Computed values

At the DFT-HSE06 level, LaIr4B4 (space group P42/n) (r2SCAN structure) shows a specific Sharvin conductance, (001) plane of 0.375 ×10¹⁵ S/m², a specific Sharvin conductance, (100) plane of 0.137 ×10¹⁵ S/m², a specific Sharvin conductance, (110) plane of 0.141 ×10¹⁵ S/m², a specific Sharvin conductance, (101) plane of 0.339 ×10¹⁵ S/m² and a specific Sharvin conductance, (111) plane of 0.312 ×10¹⁵ S/m².
According to r2SCAN+SOC, CaCu5-type LaCu5 (remark: not checked against measurements) has a specific Sharvin conductance, (0001) plane of 0.894 ×10¹⁵ S/m², a specific Sharvin conductance, (10-10) plane of 0.571 ×10¹⁵ S/m², a specific Sharvin conductance, (11-20) plane of 0.584 ×10¹⁵ S/m², a specific Sharvin conductance, (10-11) plane of 0.820 ×10¹⁵ S/m² and a direction-averaged specific Sharvin conductance of 0.724 ×10¹⁵ S/m².
According to DFT-r2SCAN, Ag5Pb2O6 (space group P-31m, No. 162) (at the r2SCAN equilibrium geometry) has a specific Sharvin conductance, (0001) plane of 0.124 ×10¹⁵ S/m², a specific Sharvin conductance, (10-10) plane of 0.170 ×10¹⁵ S/m², a specific Sharvin conductance, (11-20) plane of 0.169 ×10¹⁵ S/m² and a specific Sharvin conductance, (10-11) plane of 0.145 ×10¹⁵ S/m².
At the DFT-r2SCAN level, Li2Pt (space group P6/mmm, No. 191) (remark: not checked against measurements; the lattice has imaginary phonons at 295 K in one or more functionals) shows a specific Sharvin conductance, (0001) plane of 0.872 ×10¹⁵ S/m², a specific Sharvin conductance, (10-10) plane of 0.326 ×10¹⁵ S/m², a specific Sharvin conductance, (11-20) plane of 0.317 ×10¹⁵ S/m², a specific Sharvin conductance, (10-11) plane of 0.725 ×10¹⁵ S/m² and a direction-averaged specific Sharvin conductance of 0.563 ×10¹⁵ S/m².
At the DFT-PBEsol level, D019 MoRh3 (at the r2SCAN equilibrium geometry) shows a specific Sharvin conductance, (0001) plane of 0.848 ×10¹⁵ S/m², a specific Sharvin conductance, (10-10) plane of 0.754 ×10¹⁵ S/m², a specific Sharvin conductance, (11-20) plane of 0.759 ×10¹⁵ S/m² and a specific Sharvin conductance, (10-11) plane of 0.879 ×10¹⁵ S/m².
At the LAK level, Ni3Ti-type HfPd3 (at the r2SCAN equilibrium geometry) shows a specific Sharvin conductance, (0001) plane of 0.272 ×10¹⁵ S/m², a specific Sharvin conductance, (10-10) plane of 0.193 ×10¹⁵ S/m², a specific Sharvin conductance, (11-20) plane of 0.189 ×10¹⁵ S/m² and a specific Sharvin conductance, (10-11) plane of 0.202 ×10¹⁵ S/m².
According to LAK, A15 V3Ir (space group Pm-3n, No. 223) (at the r2SCAN equilibrium geometry) has a specific Sharvin conductance, (001) plane of 0.516 ×10¹⁵ S/m², a specific Sharvin conductance, (110) plane of 0.514 ×10¹⁵ S/m² and a specific Sharvin conductance, (111) plane of 0.530 ×10¹⁵ S/m².
According to DFT-r2SCAN, Zr5Sn3C (space group P63/mcm) (r2SCAN structure) has a specific Sharvin conductance, (0001) plane of 0.459 ×10¹⁵ S/m², a specific Sharvin conductance, (10-10) plane of 0.257 ×10¹⁵ S/m², a specific Sharvin conductance, (11-20) plane of 0.260 ×10¹⁵ S/m² and a specific Sharvin conductance, (10-11) plane of 0.408 ×10¹⁵ S/m².
According to DFT-r2SCAN, AuPb2 (space group I4/mcm, No. 140) (at the r2SCAN equilibrium geometry) has a specific Sharvin conductance, (001) plane of 0.466 ×10¹⁵ S/m², a specific Sharvin conductance, (100) plane of 0.502 ×10¹⁵ S/m², a specific Sharvin conductance, (110) plane of 0.523 ×10¹⁵ S/m², a specific Sharvin conductance, (101) plane of 0.479 ×10¹⁵ S/m² and a specific Sharvin conductance, (111) plane of 0.497 ×10¹⁵ S/m².
According to LAK, ZrBi (space group Cmcm, No. 63) (structure optimized with r2SCAN, axes chosen so that c > b > a) has a specific Sharvin conductance, (111) plane of 0.245 ×10¹⁵ S/m².
At the r2SCAN+SOC level, ThCr2Si2-type SrCo2Si2 (space group I4/mmm) (r2SCAN structure) shows a specific Sharvin conductance, (001) plane of 0.383 ×10¹⁵ S/m², a specific Sharvin conductance, (100) plane of 0.347 ×10¹⁵ S/m², a specific Sharvin conductance, (110) plane of 0.352 ×10¹⁵ S/m², a specific Sharvin conductance, (101) plane of 0.373 ×10¹⁵ S/m² and a specific Sharvin conductance, (111) plane of 0.360 ×10¹⁵ S/m².
At the DFT-r2SCAN level, Zr5AlSn3 (space group P63/mcm) (r2SCAN structure) shows a specific Sharvin conductance, (0001) plane of 0.491 ×10¹⁵ S/m², a specific Sharvin conductance, (10-10) plane of 0.233 ×10¹⁵ S/m², a specific Sharvin conductance, (11-20) plane of 0.236 ×10¹⁵ S/m² and a specific Sharvin conductance, (10-11) plane of 0.425 ×10¹⁵ S/m².